Calculated properties

HSE06 ΔSCF on r2SCAN+rVV10 geometries gives a C atom (in C2H5O; bonded to 3 H and C) of reacted Si(OEt)4 (split into C6H15O3Si (on Hf and O) and C2H5O (on Hf)) on fluorinated (001)-oriented m-HfO2 slab with 7.6 bridge-bonded F atoms per nm² (coverage 0.95 per nm²) (remark: not checked against measurements; one of several forms of this termination; the surface is metastable, as it has a lower form; other products may be lower) a carbon 1s binding-energy shift relative to gas-phase Si(OC2H5)4 C bonded to 3 H and C of -0.25 eV.
LAK on r2SCAN geometries predicts that an O atom (bonded to 1 Ga and 3 Zn; 3.18 Å from the defect) at an O vacancy (charge +2; the missing O was bonded to 1 Ga and 3 Zn; nearest metals Zn at 2.3 Å, Zn at 2.5 Å, Zn at 2.6 Å, Ga at 2.8 Å and Zn at 3.2 Å) in amorphous In-Ga-Zn oxide (In:Ga:Zn = 1:3:6) (remark: such values missed their lab check; a learned potential made the glass; includes a lasting rearrangement of the glass) has a ¹⁷O C_Q of -3.23 MHz.
hybrid DFT (HSE06) gives a Mg vacancy defect next to Sc replacing Mg in B1 MgO (charge +1, spin 1, about C2v symmetry, nucleus: Sc with 6 O at 2.04 to 2.18 Å, part of the defect, 4.6 Å from the atom with the most spin) (remark: transition-metal guests' couplings missed their lab check; HSE06, which gave the structure, may spread the hole too far) a weakest principal component of the scandium-45 hyperfine interaction of -0.13 MHz, a scandium-45 principal hyperfine parameter of second-largest magnitude of 0.17 MHz, a largest-magnitude principal value of the ⁴⁵Sc hyperfine tensor of -0.33 MHz and a ⁴⁵Sc hyperfine A_iso (core-polarization term) of 0.04 MHz.
HSE06-D3//r2SCAN+rVV10 gives CO2/GaN(0001) with OH and H2O on the top-layer Ga atoms in a 3:1 ratio (coverage 0.95 per nm², reacted: CHO3 (with OH from the surface, on Ga)) (remark: not checked against measurements; the slab has an unscreened polarization field; the surface is metastable, as it has a lower form; other products may be lower) a reactive adsorption energy E_ads vs. gas-phase adsorbate (more negative = stronger binding) of -0.62 eV.
r2SCAN+rVV10 predicts that the etch step (*O)2SiF2 + CF3(g) → (*O)SiF2(CF3) + *O• (CF3• breaking the Si-O back bond, from the Si side; once the site has reacted with 1 HF) on (101) surface of α-cristobalite SiO2 with 4.9 fluorine atoms per square nanometer (1.63 nm² cell) (remark: not checked against measurements) has an adsorption energy of the pre-reaction complex (negative if exothermic) of -0.21 eV and a product energy minus the sum of the isolated reactant energies of 2.18 eV.
r2SCAN with semicore states gives an O atom (bonded to 1 Ga and 3 Zn at 1.94 to 2.05 Å) in amorphous Ga-Zn oxide (Ga:Zn = 1:5) (defect-free, quenched sample 3) (remark: such values missed their lab check; a learned potential made the glass) a ¹⁷O C_Q of -2.55 MHz.
r2SCAN+rVV10 on rescaled r2SCAN geometries gives Ar migration by the interstitial mechanism in TaN [P-6m2] (at rest Ar takes a site of N and pushes that atom out) (remark: not checked against measurements; the small cell strains the interstitial, raising its energy; a lower, broken-up form of the interstitial isn't counted; the small cell strains the saddle, raising its energy; a lower path may have been missed; reaching this path from the most stable site may cost more) an Em (3D diffusion, without ZPE) of 3.23 eV and a 3D diffusion barrier with r2SCAN zero-point correction of 3.22 eV.
hybrid DFT (HSE06) gives In on Ga's site next to interstitial O in β-Ga2O3 [C2/m] (charge -1, spin 1/2, on the Ga site with 6 O at a mean 2.00 Å, about C1 symmetry, nucleus: Ga with 5 O at 1.85 to 2.10 Å, 2.1 Å from the atom with the most spin, mean of 2 alike) (remark: this charge is never the stable one) a ⁶⁹Ga quadrupole coupling constant of -23.4 MHz, a ηQ of 0.70, a net unpaired spin inside the atomic Voronoi polyhedron of -0.009 electrons, a s-projected spin magnetization within the atom's PAW sphere of -0.004 electrons and a l = 1 component of the spin population in the atom's PAW sphere of -0.006 electrons.
DFT-PBEsol predicts that the band of the umbrella of CH3 bonded to C (2 modes per cell) at the reacting site before the step ZnEt* → Zn* + Et* (earlier: ZnEt2 dissociates at its bond to Et) on bare Ir(111) (1.0 nm² cell) (remark: such values missed their lab check in r2SCAN+rVV10) has an intensity-weighted band centre (harmonic) of 1333 cm-1.
RPBE//rev-vdW-DF2 gives Ni(CO)4 on the Ni-terminated (100) surface of δ-Ni2Si (axes b < a < c) bearing 3.8 CO species per nm² (1.05 nm² cell) (remark: the same calculation in rev-vdW-DF2 missed its lab check on clean surfaces; the layer rearranges into a higher form than its reference, and a lower one may exist; it may split as it lands) an adsorption energy, with more negative values meaning stronger binding of -0.29 eV.
DFT (r2SCAN) predicts that interstitial Pt in amorphous Ta36Si14N50 (relaxed from the largest voids, mean over sites) (remark: this method missed its lab check; a learned potential made the glass; the glass settled further at some sites; an estimate, as the glass settled further at some sites; single hops understate the barrier to diffusion) has a saddle-point energy of the lowest-barrier hop relative to bulk Pt of 1.62 eV.
PBEsol ΔSCF on HSE06 geometries predicts that an As atom (bonded to 1 Ga at 2.47 Å, 1 As at 2.50 Å and 1 In at 2.65 Å; 5.1 Å from the defect's centre; 0.9 Å into the In0.5Ga0.5As from the interface) at a regular As-As bond with added F (charge -1; 0.2 Å into the In0.5Ga0.5As from the interface) in a stack of Al2O3 on As-terminated In0.5Ga0.5As(001) (remark: atoms' shifts narrowly missed their lab check; one small model of the interface; the alloy is an ordered stand-in; the passivant doesn't stay bonded at the defect) has an As 3d core-level shift (CLS) referenced to the same atom in the defect-free cell of -0.10 eV, an As 3d binding-energy shift excluding final-state screening, vs. the same atom with no defect of -0.14 eV and a final-state (screening) contribution to the As 3d binding energy shift relative to the same atom in the defect-free structure of 0.04 eV.
RPBE//r2SCAN+rVV10 gives the reaction CH2* → CH* + H* (decomposition of an adsorbed fragment; the group's H moves to a surface Ge atom that is three or more bonds from its site) bridging neighbouring atoms of two dimers in one row (Ge and Ge) on otherwise adsorbate-free Si(001)(2×1) whose topmost atomic layer is Ge (2.36 nm² cell) (remark: not checked against measurements; a state with two lone dangling bonds may have a lower, spin-polarized form; the surface rearranged as it relaxed) an energy change of the reaction of 1.69 eV.
ωB97X-D3(BJ) gives the transition state of the gas-phase oxidative addition MoHCp(CO)2 + H2O → MoH2Cp(OH)(CO)2 (singlet path) a length of the O-H bond being cleaved of 1.49 Å, a Mayer bond order for the O-H bond being cleaved of 0.26, a length of the forming Mo–O bond of 2.15 Å, a forming-bond Mo-O Mayer BO of 0.60, a length of the forming Mo–H bond of 1.72 Å and a forming-bond Mo-H Mayer BO of 0.57.
HSE06 on r2SCAN geometries predicts that a Ga atom (neighbours O at 1.83, 1.84, 1.87 and 1.92 Å; nearest metal In at 3.09 Å; 3.19 Å from the defect) at an O vacancy (charge +2; the missing O was bonded to 1 In, 2 Ga and 1 Zn; nearest metals In at 2.2 Å, Ga at 2.3 Å, Ga at 2.3 Å, Zn at 2.4 Å and Ga at 3.2 Å) in amorphous In-Ga-Zn oxide (In:Ga:Zn = 1:2:1) (remark: such values missed their lab check; a learned potential made the glass; includes a lasting rearrangement of the glass; the sign means little, as η is near 1) has a ⁷¹Ga quadrupolar coupling constant C_Q of -15.9 MHz and an asymmetry parameter η of the electric field gradient tensor of 0.99.
rev-vdW-DF2 predicts that an ordered monolayer of the phosphonic acid C8H19O3P (R-PO(OH)2 → RPO3* + H2, R = octyl) on Rh(111) (clean surface) (3.22 molecules per nm², 1 per cell) (remark: this kind of calculation missed its lab check; such tilts were far too large) has a chain tilt with respect to the substrate normal of 51 degrees.
DFT (r2SCAN) predicts that Te replacing O in alpha-Al2O3 [R-3c] (net spin 1 μB at charge +3 and 0 μB at charge +2, in a metastable form at charge +3) (remark: one charge is never the lowest (negative U); this method missed its lab check) has a charge-state transition level (+3/+2) referenced to the VBM of 1.44 eV and a charge-state transition level (+3/+2) under the CBM of 5.71 eV.
ωB97X-D3(BJ) gives the vapor-phase conversion of BBr(CH3)2 and Al(CH3)3 into B(CH3)3 and Al(CH3)2Br by exchange of ligands a ΔS_rxn at 298 K and 1 bar of -6.6 J/(mol K) and a ZPE contribution to the enthalpy of reaction of 4.1 kJ mol⁻¹.
hybrid DFT (HSE06) predicts that V_O defect in amorphous SnO2 (Fermi level at the conduction band minimum, against ½O2) (remark: a learned potential made the glass; not checked against measurements; some of its traps are shallow in r2SCAN, and may ionise in a larger cell; at some sites another trap is over 1 eV lower) has a formation energy spread (1σ) over sites at charge 0 of 0.98 eV.
HSE06 on r2SCAN+rVV10 geometries gives GaN in the flat-layer P6_3/mmc-type hexagonal structure (planarity imposed), with Zn on 4.17% and Ge on 4.17% of cation sites (stress-free, one quasi-random Ga44Zn2Ge2N48 cell) (remark: this method missed its lab check) a calculated bandgap energy (counting any defect levels) of 2.63 eV.
DFT-PBEsol predicts that the band of the bend of SiH bonded to three Si (6 modes per cell) at the reacting site before the step Si-H* + CoCp2 → Si-C5H5* + CoH(C5H5) on H–Si(100)(2×1) with one Si–H bond per dimer atom (1.2 nm² cell) (remark: not checked against measurements; rough, from few k-points) has an integrated IR absorption intensity per cell, summed over both in-plane polarisations of 1700 km/mol.
r2SCAN molecular dynamics predicts that one impact of a neutral 15 eV Ar atom on single-layer WSe2 nanosheet (incident along the normal, aimed at a point 0.1 Å from the highest atom, which is Se, on a line that passes 0.10 Å from Se at the top and 1.81 Å from W 1.7 Å below the top, slab at 0 K) (remark: one trajectory, not a mean) has a residual kinetic energy of the retained atoms when the run ends at 693 fs of 3.69 eV, a change in potential energy ΔU at the end of the trajectory, t = 693 fs of 6.91 eV and an energy dissipated by the damping representing the surrounding solid by the end of the 693 fs run of 1.96 eV.
ωB97M-V/C-PCM//B3LYP-D4 predicts that the aqueous cleavage of the Si-Ge bond of Si(OH)2-Ge on an edge of a ten-atom cage cut from silicon and capped with H, as on a (100) face, with Si elsewhere (a cluster model of SiGe) by HF2⁻ (3 further explicit waters, etchant at 1 mol/L, associative path) (remark: this method missed its lab check) has a Gibbs free energy of the reactant complex relative to the separated reactants at 25 °C of 9.8 kJ mol⁻¹, a Gibbs free energy of the first transition state (Si-F bond formation) relative to the separated reactants at 25 °C of 41.0 kJ mol⁻¹, a G(first intermediate, adduct) − G(separated reactants) at 25 °C of 17.3 kJ mol⁻¹, a relative free energy of TS2 at 25 °C (Si-Ge cleavage, separated reactants taken as zero) of 18.7 kJ mol⁻¹, a Gibbs free energy change at 25 °C from the separated reactants to the second intermediate, with the bond broken and a new group bonded to the central atom of 0.8 kJ mol⁻¹ and a Gibbs free energy of TS3 (H transfer) relative to the separated reactants at 25 °C of 18.6 kJ mol⁻¹.
rev-vdW-DF2 predicts that CH3 on Si-terminated C54 TiSi2(111) with a preadsorbed fluorine density of 15.4 × 10¹⁴ atoms/cm² (1.36 nm² cell) (remark: the surface itself rearranges; the layer rearranges into a higher form than its reference, and a lower one may exist; the layer has a lower arrangement that the search missed; may include a further rebuilding of the surface) has a net Bader charge of the adsorbate of -0.57 e, an adsorption-induced work function shift Δφ of -0.63 eV and an ω_max of the adsorbate (harmonic) of 3067 cm-1.
HSE06 on r2SCAN geometries predicts that an O atom (bonded to 1 In and 2 Ga; 2.94 Å from the defect) at interstitial H (charge -1; as H on metal; nearest metals In at 1.8 Å, In at 2.3 Å, Ga at 2.4 Å, Ga at 2.7 Å and Ga at 3.1 Å) in amorphous multicomponent oxide with In, Ga and Zn cations in a mole ratio of 1:3:2 (remark: such values missed their lab check; a learned potential made the glass; usually not the lowest form at this charge; includes a lasting rearrangement of the glass) has a ¹⁷O C_Q of 5.72 MHz.
RPBE//rev-vdW-DF2 predicts that CH3CH(CH3)OH adsorbed on Cl-precovered Ru(0001) with 5.9 Cl atoms per nm² (1.02 nm² cell) (remark: the same calculation in rev-vdW-DF2 missed its lab check on clean surfaces) has an adsorption energy, with more negative values meaning stronger binding of 0.07 eV and a shift in adsorption energy vs. the clean surface (positive if weaker) of 0.09 eV.
r2SCAN+rVV10 gives polar orthorhombic (Pca21) ZrO2 with Lu on 6.25% of the cation sites and compensating vacancies on 1.56% of the O sites ((111) film at +2% biaxial strain, one quasi-random Zr30Lu2O63 cell, uniform polarization reversal through the tetragonal structure) (remark: not checked against measurements; the tetragonal structure is distorted) an energy barrier to polarisation reversal, ΔEb of 21.2 meV per formula unit, an energy difference between the reversed and initial states at fixed dopant positions of 7.6 meV per formula unit, a half the switched polarization along c of 42.8 μC cm⁻² and a spontaneous polarization along the film normal of 24.3 μC cm⁻².
PBEsol on rescaled r2SCAN geometries predicts that (100) cleavage with Ta replacing Mo atoms at the fracture plane in Mo [Im-3m] (2.52 Ta per nm² or 1 per 4 primitive cells of the plane, neutral cell, cut between atomic planes 1.58 Å apart) (remark: the same calculation in r2SCAN missed its lab check; may be of another magnetic state) has an E_seg per Ta atom (bulk → relaxed cleavage surface, negative values weaken cohesion) of 0.21 eV and a relaxed (W_sep − W_sep,pure)/W_sep,pure of 1.2 %.
PBEsol on rescaled r2SCAN geometries predicts that boron trapped by the carbon vacancy in NbC [Fm-3m] (B next to 6 Nb) (remark: not checked against measurements) has a binding energy Eb between the vacancy and the B interstitial (zero-point vibrations omitted, positive if binding is favourable) of 3.08 eV and a B–vacancy binding energy (relative to interstitial B, positive for attraction, with r2SCAN ZPE correction) of 3.09 eV.
LAK on r2SCAN geometries gives an O atom (bonded to 2 In, 1 Ga and 1 Zn at 1.96 to 2.17 Å) in amorphous multicomponent oxide with In, Ga and Zn cations in a mole ratio of 1:4:1 (defect-free, quenched sample 4) (remark: such values missed their lab check; a learned potential made the glass) a ¹⁷O C_Q of -1.37 MHz.
optB88-vdW//rev-vdW-DF2 predicts that Rh(Me-amd) adsorbed on Si-terminated MnP-type RhSi(011) (axes b < a < c) precovered with 15.2 Si per nm² (1.58 nm² cell, Me-amd: N,N'-dimethylacetamidinate) (remark: the same calculation in rev-vdW-DF2 missed its lab check on clean surfaces) has a formation energy relative to Rh(s), CH4(g), NH3(g) and H2(g) of 1.76 eV and a shift in adsorption energy vs. the clean surface (positive if weaker) of -1.07 eV.
HSE06 on r2SCAN geometries predicts that an In atom (bonded to 6 O; 3.74 Å from the defect) at interstitial H (charge -1; as a hydroxyl; nearest metals Ga at 2.3 Å, In at 2.7 Å, Zn at 2.7 Å, In at 2.9 Å and In at 3.0 Å) in amorphous multicomponent oxide with In, Ga and Zn cations in a mole ratio of 2:1:3 (remark: such values missed their lab check, which had only other elements; a learned potential made the glass; the structure isn't a minimum in HSE06; it may ionize in a larger cell; metals trap two of the electrons, and in HSE06 such forms are almost never as stable as charge +1) has a ¹¹⁵In quadrupolar coupling constant C_Q of 223 MHz.